Relaxed structures from a DFT study of P on Sb's site at the Ga core of the 30° Shockley partial in GaSb (F-43m)

They can include metastable forms and reference structures, such as a clean host or a free molecule. Learned potentials proposed many of the starting structures, and made any amorphous part.

The defect in the dipole's cell (Ga288PSb287, charge +1), relaxed in r2SCAN:
576
Lattice="23.1983 -21.2788 1.0439 21.9976 21.2788 -0.9209 0 0 17.3492" pbc="T T T"
Sb 13.513 10.19 -0.39
Ga 16.034 11.079 -0.259
Ga 31.077 11.06 -0.315
Sb 18.602 6.643 -0.197
Sb 26.129 6.623 -0.164
Ga 21.114 7.513 -0.163
Ga 28.625 7.502 -0.222
Sb 21.084 10.169 -0.179
Sb 28.592 10.154 -0.228
Ga 23.591 11.046 -0.174
Sb 16.056 13.751 -0.239
Ga 18.587 14.601 -0.152
Ga 26.092 14.587 -0.168
Sb 23.709 3.085 -0.076
Ga 18.671 3.988 -0.124
Ga 26.203 3.97 -0.103
Sb 23.592 13.704 -0.136
Sb 26.12 17.244 -0.088
Sb 18.658 17.258 -0.06
Ga 21.176 18.158 -0.034
Ga 23.834 0.431 0.055
Ga 16.461 0.452 0.061
Sb 14.018 -0.481 0.151
Ga 14.037 -3.145 0.306
Ga 29.071 -3.096 0.268
Sb 31.691 -7.502 0.436
Sb 34.227 -3.882 0.437
Ga 11.611 -6.83 0.501
Ga 34.208 -6.563 0.54
Sb 11.628 -4.216 0.508
Sb 9.079 -7.586 0.638
Ga 6.608 -3.132 0.77
Ga 36.767 -3.03 0.931
Sb 6.648 -0.453 0.932
Ga 4.212 0.481 1.045
Sb 44.558 -0.451 1.164
Ga 42.069 0.45 1.221
Sb 36.918 -0.383 1.322
Sb 4.564 3.122 1.304
Ga 7.12 3.991 1.374
Sb 7.178 6.652 1.479
Ga 37.317 4.024 1.59
Sb 37.358 6.67 1.646
Ga 9.715 7.503 1.693
Sb 12.358 3.048 1.832
Sb 34.828 3.208 1.825
Ga 32.366 7.552 1.793
Sb 32.344 10.193 1.823
Ga 12.253 11.099 1.755
Sb 14.808 6.642 1.862
Sb 29.889 6.63 1.935
Sb 17.303 10.192 1.925
Ga 27.341 11.036 1.949
Sb 10.364 -0.675 2.007
Ga 14.864 3.981 1.95
Ga 29.953 3.975 2.003
Sb 22.372 6.627 2.015
Ga 17.324 7.529 1.952
Ga 24.875 7.504 2.006
Sb 24.841 10.159 1.992
Ga 19.823 11.057 1.985
Sb 19.835 13.716 2.021
Sb 27.331 13.688 1.982
Ga 22.346 14.599 2.04
Sb 32.515 -0.444 2.137
Sb 19.941 3.096 2.07
Sb 27.467 3.086 2.066
Ga 22.444 3.972 2.08
Sb 22.399 17.257 2.129
Ga 24.905 18.153 2.107
Sb 25.14 -0.454 2.213
Ga 20.099 0.446 2.246
Ga 27.636 0.432 2.168
Ga 22.757 -17.268 2.341
Sb 17.611 -0.447 2.291
Ga 12.733 0.439 2.264
Sb 20.25 -18.168 2.372
Sb 22.829 -14.613 2.429
Ga 25.341 -13.726 2.44
Ga 22.832 -6.641 2.442
Sb 22.772 -3.986 2.373
Ga 17.755 -3.102 2.398
Ga 25.276 -3.107 2.378
Ga 17.846 -13.716 2.489
Sb 17.854 -11.065 2.52
Sb 25.368 -11.067 2.474
Ga 20.351 -10.18 2.473
Ga 27.883 -10.187 2.521
Sb 20.33 -7.525 2.457
Sb 27.877 -7.528 2.496
Ga 15.315 -6.663 2.537
Sb 15.274 -4.008 2.483
Sb 30.353 -3.982 2.481
Ga 32.863 -3.06 2.534
Ga 30.392 -6.641 2.579
Ga 10.338 -3.265 2.615
Ga 34.811 0.69 2.643
Sb 32.94 -11.096 2.687
Ga 12.85 -10.224 2.662
Sb 12.836 -7.582 2.694
Sb 35.474 -7.501 2.742
Ga 7.827 -6.717 2.825
Sb 7.841 -4.073 2.885
Ga 38.004 -6.648 2.978
Ga 8.105 0.453 2.995
Sb 38.058 -3.987 3.071
Ga 40.606 -3.129 3.159
Sb 3.033 -0.456 3.211
Ga 0.554 0.456 3.271
Sb 40.873 -0.474 3.39
Ga 38.406 0.399 3.452
Sb 8.429 3.069 3.529
Sb 38.535 3.083 3.719
Ga 36.118 7.542 3.838
Ga 10.996 3.887 3.924
Sb 10.992 6.577 3.895
Ga 33.627 4.165 3.985
Sb 33.593 6.771 3.978
Ga 13.512 7.505 4.006
Sb 13.514 10.184 3.952
Ga 31.097 11.045 4.02
Sb 18.592 6.642 4.141
Ga 28.638 7.514 4.111
Sb 28.599 10.165 4.106
Ga 16.035 11.067 4.089
Sb 16.055 13.733 4.12
Sb 16.149 3.095 4.163
Sb 31.21 3.087 4.159
Ga 18.663 3.983 4.217
Ga 26.208 3.967 4.231
Sb 26.142 6.623 4.17
Ga 21.107 7.512 4.175
Sb 21.082 10.17 4.157
Ga 23.59 11.051 4.163
Sb 23.599 13.711 4.197
Ga 18.579 14.598 4.195
Ga 26.104 14.595 4.167
Sb 26.154 17.256 4.245
Ga 31.28 0.406 4.318
Sb 23.715 3.087 4.258
Sb 18.635 17.256 4.291
Ga 21.153 18.152 4.312
Sb 28.81 -0.457 4.397
Sb 21.398 -0.448 4.399
Ga 16.294 0.448 4.43
Ga 23.887 0.435 4.376
Sb 23.99 -18.161 4.506
Ga 26.514 -17.261 4.522
Ga 21.512 -3.102 4.532
Sb 13.792 -0.475 4.545
Ga 19.016 -17.273 4.562
Sb 19.082 -14.616 4.642
Sb 26.592 -14.604 4.614
Ga 21.582 -13.725 4.606
Sb 21.599 -11.067 4.64
Ga 24.106 -10.183 4.639
Sb 24.089 -7.526 4.621
Ga 26.6 -6.651 4.65
Ga 19.078 -6.646 4.628
Sb 19.02 -3.992 4.564
Sb 26.545 -3.995 4.571
Ga 14.01 -3.126 4.646
Ga 29.053 -3.102 4.613
Ga 29.117 -13.724 4.681
Sb 29.155 -11.06 4.704
Ga 16.607 -10.187 4.7
Sb 16.585 -7.536 4.691
Sb 14.123 -11.099 4.792
Ga 31.681 -10.178 4.828
Sb 31.697 -7.501 4.772
Ga 11.549 -6.656 4.848
Sb 34.245 -3.881 4.772
Ga 34.217 -6.566 4.872
Sb 11.524 -3.985 4.861
Sb 9.074 -7.583 4.976
Ga 6.666 -3.144 5.101
Ga 36.813 -3.077 5.245
Sb 6.901 -0.476 5.21
Ga 34.9 0.69 5.16
Ga 4.396 0.454 5.336
Sb 44.5 -0.458 5.547
Ga 42.023 0.451 5.625
Sb 4.587 3.111 5.63
Sb 37.19 -0.46 5.67
Ga 7.132 3.982 5.692
Sb 7.188 6.646 5.804
Ga 37.342 4.051 5.909
Sb 37.367 6.688 5.991
Ga 9.72 7.502 6.024
Sb 34.874 3.186 6.071
Ga 12.253 11.103 6.092
Sb 12.319 3.029 6.189
Sb 14.796 6.625 6.207
Ga 32.36 7.564 6.186
Sb 32.344 10.201 6.186
Ga 14.845 3.957 6.296
Ga 29.942 3.982 6.306
Sb 22.376 6.626 6.348
Sb 29.883 6.636 6.276
Ga 17.315 7.518 6.296
Ga 24.878 7.501 6.337
Sb 17.301 10.182 6.272
Sb 24.84 10.156 6.326
Ga 19.822 11.05 6.323
Ga 27.34 11.03 6.287
Sb 27.325 13.681 6.324
Sb 32.754 -0.381 6.417
Sb 19.947 3.096 6.403
Sb 27.459 3.086 6.41
Ga 22.449 3.972 6.416
Sb 19.839 13.709 6.357
Ga 22.35 14.597 6.374
Ga 24.914 18.158 6.431
Ga 20.128 0.445 6.542
Sb 22.407 17.256 6.458
Sb 17.646 -0.453 6.562
Sb 25.102 -0.457 6.584
Ga 27.583 0.432 6.559
Sb 20.241 -18.164 6.721
Ga 22.749 -17.264 6.687
Sb 22.769 -3.987 6.717
Ga 17.758 -3.107 6.721
Ga 25.272 -3.109 6.721
Sb 22.826 -14.608 6.77
Ga 17.856 -13.709 6.826
Ga 25.336 -13.716 6.781
Sb 25.369 -11.058 6.812
Ga 20.354 -10.177 6.815
Sb 20.328 -7.523 6.803
Sb 27.888 -7.516 6.833
Ga 22.83 -6.642 6.785
Sb 15.277 -4.013 6.802
Sb 30.378 -3.958 6.813
Ga 12.568 0.423 6.764
Sb 17.856 -11.059 6.862
Ga 27.887 -10.177 6.862
Ga 15.322 -6.669 6.862
Ga 30.407 -6.623 6.912
Ga 32.893 -3.016 6.858
Sb 32.941 -11.097 7.023
Ga 12.855 -10.237 6.962
Sb 12.841 -7.593 6.958
Sb 35.469 -7.497 7.084
Ga 10.306 -3.26 7.138
Ga 7.821 -6.731 7.169
Ga 37.998 -6.646 7.332
Sb 7.818 -4.089 7.257
Sb 38.041 -3.984 7.439
Ga 40.585 -3.119 7.513
Sb 3.086 -0.449 7.483
Ga 7.934 0.48 7.496
Ga 0.604 0.457 7.571
Sb 10.287 -0.667 7.748
Sb 40.769 -0.457 7.79
Ga 38.288 0.475 7.945
Sb 8.391 3.093 7.885
Sb 38.508 3.134 8.082
Sb 10.982 6.587 8.237
Ga 36.116 7.549 8.186
Ga 10.975 3.9 8.273
Ga 33.65 3.988 8.302
Sb 33.632 6.648 8.309
Ga 13.507 7.51 8.345
Sb 13.514 10.19 8.29
Sb 28.593 10.153 8.446
Ga 16.036 11.075 8.432
Ga 31.079 11.056 8.364
Sb 16.168 3.09 8.498
Sb 31.178 3.118 8.487
Sb 18.602 6.643 8.477
Sb 26.131 6.622 8.511
Ga 21.114 7.513 8.51
Ga 28.627 7.5 8.453
Sb 21.084 10.169 8.495
Ga 23.591 11.046 8.499
Sb 16.059 13.745 8.468
Sb 23.591 13.704 8.536
Ga 18.588 14.599 8.528
Ga 26.092 14.587 8.505
Ga 31.421 0.478 8.566
Sb 23.71 3.085 8.6
Ga 18.671 3.988 8.551
Ga 26.205 3.968 8.573
Sb 26.119 17.244 8.585
Sb 18.658 17.257 8.617
Ga 21.176 18.157 8.644
Sb 28.926 -0.447 8.698
Ga 23.838 0.431 8.735
Ga 16.461 0.451 8.735
Sb 24.002 -18.16 8.838
Ga 26.525 -17.263 8.849
Sb 14.017 -0.482 8.825
Sb 21.345 -0.448 8.752
Ga 19.012 -17.27 8.912
Sb 26.598 -14.606 8.943
Ga 21.58 -13.724 8.948
Sb 19.004 -3.988 8.904
Sb 26.56 -3.984 8.907
Ga 21.499 -3.101 8.871
Ga 29.073 -3.096 8.947
Sb 19.079 -14.613 8.986
Ga 29.125 -13.733 9.011
Sb 21.604 -11.066 8.979
Sb 29.157 -11.065 9.04
Ga 16.595 -10.19 9.041
Ga 24.11 -10.179 8.979
Sb 16.568 -7.537 9.033
Sb 24.099 -7.522 8.959
Ga 19.063 -6.644 8.969
Ga 26.611 -6.641 8.986
Ga 14.037 -3.145 8.979
Sb 14.1 -11.078 9.135
Sb 31.693 -7.5 9.112
Sb 34.224 -3.872 9.117
Ga 31.681 -10.177 9.164
Ga 11.611 -6.831 9.173
Ga 34.209 -6.557 9.213
Sb 11.628 -4.216 9.181
Sb 9.08 -7.589 9.314
Ga 6.608 -3.132 9.443
Ga 36.773 -3.045 9.607
Sb 6.647 -0.453 9.605
Ga 4.211 0.483 9.717
Sb 44.562 -0.454 9.868
Ga 42.074 0.447 9.942
Sb 4.565 3.124 9.978
Ga 7.121 3.993 10.048
Sb 36.969 -0.412 10.109
Sb 7.179 6.656 10.154
Ga 37.321 4.025 10.306
Sb 37.36 6.67 10.339
Ga 9.716 7.508 10.368
Ga 12.256 11.111 10.431
Sb 12.358 3.047 10.506
Sb 34.837 3.19 10.51
Sb 14.809 6.64 10.538
Ga 32.37 7.545 10.481
Sb 32.346 10.188 10.503
Ga 14.865 3.979 10.625
Sb 29.89 6.63 10.613
Ga 17.326 7.524 10.631
Sb 17.307 10.185 10.609
Ga 27.341 11.035 10.622
Sb 10.364 -0.675 10.676
Sb 19.941 3.095 10.744
Sb 27.467 3.085 10.745
Ga 29.952 3.975 10.684
Sb 22.373 6.626 10.689
Ga 24.875 7.503 10.679
Sb 24.841 10.158 10.665
Ga 19.825 11.054 10.661
Sb 19.84 13.713 10.698
Sb 27.331 13.687 10.655
Ga 22.35 14.595 10.715
Sb 32.539 -0.427 10.824
Ga 22.444 3.972 10.755
Sb 22.403 17.253 10.804
Ga 24.908 18.152 10.781
Sb 25.147 -0.452 10.895
Ga 12.732 0.439 10.937
Ga 20.097 0.444 10.92
Ga 27.646 0.432 10.859
Ga 22.758 -17.267 11.022
Sb 22.773 -3.985 11.048
Sb 17.61 -0.448 10.965
Sb 20.252 -18.168 11.058
Sb 22.831 -14.611 11.106
Ga 25.343 -13.723 11.117
Ga 20.352 -10.179 11.15
Sb 20.331 -7.524 11.133
Ga 22.832 -6.64 11.118
Ga 17.754 -3.103 11.072
Ga 25.277 -3.105 11.054
Ga 17.849 -13.716 11.171
Sb 17.854 -11.065 11.198
Sb 25.37 -11.064 11.15
Ga 27.886 -10.182 11.197
Sb 27.882 -7.522 11.172
Ga 15.315 -6.664 11.211
Sb 15.273 -4.008 11.157
Sb 30.363 -3.973 11.158
Ga 32.874 -3.041 11.223
Ga 12.85 -10.225 11.333
Ga 30.398 -6.632 11.255
Ga 10.337 -3.265 11.287
Ga 34.851 0.673 11.343
Sb 32.943 -11.089 11.362
Sb 12.835 -7.582 11.366
Sb 35.478 -7.484 11.418
Ga 7.826 -6.717 11.498
Sb 7.841 -4.073 11.558
Ga 38 -6.614 11.678
Ga 8.107 0.454 11.666
Sb 38.052 -3.937 11.782
Ga 40.612 -3.128 11.837
Sb 3.047 -0.458 11.89
Ga 0.574 0.457 11.957
Sb 40.84 -0.475 12.109
Sb 8.43 3.07 12.202
Ga 38.339 0.336 12.33
Sb 38.52 3.049 12.437
Ga 36.112 7.555 12.516
Ga 10.997 3.888 12.598
Sb 10.993 6.579 12.569
Sb 13.515 10.187 12.626
Ga 33.64 4.134 12.676
Sb 33.599 6.748 12.663
Ga 13.513 7.506 12.68
Ga 31.096 11.048 12.694
Sb 16.149 3.093 12.837
Sb 31.212 3.089 12.84
Sb 18.595 6.636 12.816
Sb 26.141 6.624 12.845
Ga 21.108 7.51 12.85
Ga 28.636 7.514 12.786
Sb 21.085 10.168 12.832
Sb 28.598 10.166 12.781
Ga 23.593 11.049 12.837
Ga 16.035 11.07 12.765
Sb 16.059 13.739 12.798
Ga 26.107 14.593 12.842
Sb 23.714 3.088 12.933
Ga 18.664 3.978 12.892
Ga 26.207 3.969 12.907
Sb 23.603 13.708 12.872
Ga 18.586 14.597 12.87
Sb 26.157 17.254 12.919
Ga 31.324 0.413 13.02
Sb 18.642 17.253 12.965
Ga 21.16 18.147 12.986
Sb 28.843 -0.451 13.084
Sb 21.396 -0.448 13.074
Ga 16.292 0.447 13.104
Ga 23.884 0.436 13.051
Sb 23.999 -18.159 13.183
Ga 19.005 -17.294 13.249
Ga 26.521 -17.256 13.198
Sb 19.019 -3.991 13.238
Sb 26.549 -3.991 13.246
Ga 21.511 -3.102 13.207
Sb 13.79 -0.476 13.219
Sb 19.077 -14.63 13.322
Sb 26.598 -14.599 13.289
Ga 21.577 -13.732 13.283
Sb 21.598 -11.071 13.316
Ga 24.105 -10.184 13.314
Sb 24.091 -7.526 13.296
Ga 19.077 -6.645 13.303
Ga 26.602 -6.648 13.324
Ga 14.01 -3.126 13.321
Ga 29.058 -3.098 13.289
Ga 29.123 -13.714 13.356
Sb 29.165 -11.047 13.379
Ga 16.605 -10.185 13.376
Sb 16.584 -7.535 13.365
Sb 31.718 -7.472 13.446
Sb 14.119 -11.09 13.467
Ga 31.693 -10.156 13.502
Ga 11.548 -6.654 13.521
Ga 34.244 -6.513 13.545
Sb 11.522 -3.983 13.534
Sb 34.296 -3.809 13.453
Sb 9.073 -7.581 13.65
Ga 6.669 -3.144 13.775
Ga 36.857 -2.846 13.949
Sb 6.913 -0.476 13.884
Ga 35.073 0.613 13.852
Ga 4.412 0.455 14.01
Sb 44.516 -0.464 14.225
P 37.174 -0.433 14.309
Ga 42.041 0.44 14.306
Sb 4.593 3.113 14.305
Ga 7.136 3.985 14.366
Sb 7.192 6.65 14.478
Ga 37.34 4.088 14.591
Sb 34.906 3.14 14.75
Sb 37.363 6.714 14.667
Ga 9.723 7.508 14.697
Ga 12.256 11.112 14.763
Sb 12.319 3.028 14.863
Sb 14.796 6.624 14.88
Ga 32.358 7.565 14.856
Sb 17.304 10.177 14.942
Sb 32.342 10.202 14.858
Ga 14.845 3.956 14.97
Ga 29.94 3.983 14.984
Sb 22.375 6.627 15.024
Sb 29.881 6.638 14.951
Ga 17.317 7.513 14.969
Ga 24.877 7.502 15.012
Sb 24.84 10.157 15.002
Ga 19.824 11.048 14.997
Ga 27.34 11.031 14.962
Sb 19.844 13.707 15.032
Sb 27.326 13.682 15
Ga 22.354 14.594 15.049
Sb 32.833 -0.375 15.104
Sb 19.947 3.095 15.079
Sb 27.458 3.087 15.084
Ga 22.448 3.972 15.091
Sb 22.412 17.252 15.133
Ga 24.918 18.156 15.106
Sb 17.644 -0.453 15.236
Ga 20.125 0.445 15.216
Ga 27.584 0.433 15.23
Sb 25.103 -0.456 15.255
Sb 20.253 -18.175 15.398
Ga 22.756 -17.264 15.362
Sb 22.827 -14.609 15.445
Sb 22.769 -3.986 15.391
Ga 17.757 -3.107 15.396
Ga 25.271 -3.108 15.394
Ga 12.568 0.423 15.439
Ga 17.858 -13.704 15.501
Ga 25.338 -13.714 15.456
Sb 17.857 -11.056 15.537
Sb 25.371 -11.057 15.486
Ga 20.354 -10.175 15.489
Ga 27.889 -10.174 15.535
Sb 20.329 -7.522 15.477
Sb 27.892 -7.513 15.506
Ga 15.321 -6.667 15.536
Ga 22.83 -6.641 15.459
Sb 15.276 -4.012 15.477
Sb 30.383 -3.954 15.487
Ga 32.896 -3.011 15.533
Ga 12.851 -10.228 15.636
Sb 12.839 -7.587 15.632
Ga 30.412 -6.619 15.586
Sb 32.945 -11.089 15.696
Sb 35.471 -7.483 15.754
Ga 7.82 -6.728 15.843
Ga 10.307 -3.259 15.814
Sb 7.818 -4.087 15.933
Ga 37.987 -6.599 15.982
Sb 38.041 -3.921 16.099
Ga 40.597 -3.11 16.184
Sb 3.103 -0.452 16.154
Ga 0.626 0.457 16.237
Ga 7.937 0.481 16.173
Sb 10.289 -0.667 16.428
Sb 40.713 -0.449 16.427
Ga 38.171 0.404 16.395
Sb 8.392 3.093 16.56
Sb 38.49 3.079 16.718
Ga 10.976 3.901 16.947
Sb 10.983 6.588 16.91
Ga 36.107 7.565 16.857
Ga 33.656 3.984 16.958
Sb 33.631 6.647 16.973
Ga 13.507 7.51 17.017
Ga 31.432 0.472 17.224
Sb 16.168 3.09 17.173
Sb 31.183 3.114 17.157
Sb 21.342 -0.448 17.425
Sb 28.93 -0.446 17.362
Sb 24.009 -18.161 17.511
Ga 26.529 -17.262 17.523
Ga 21.498 -3.101 17.545
Ga 18.994 -17.293 17.575
Sb 26.6 -14.605 17.617
Ga 21.572 -13.732 17.621
Sb 24.098 -7.524 17.632
Ga 19.063 -6.643 17.643
Sb 19.004 -3.987 17.578
Sb 26.559 -3.985 17.579
Sb 19.07 -14.628 17.656
Ga 29.126 -13.733 17.686
Sb 21.601 -11.072 17.652
Sb 29.157 -11.066 17.714
Ga 16.594 -10.187 17.714
Ga 24.107 -10.183 17.652
Sb 16.568 -7.534 17.706
Ga 26.61 -6.643 17.659
Sb 14.096 -11.066 17.809
Ga 31.68 -10.179 17.838
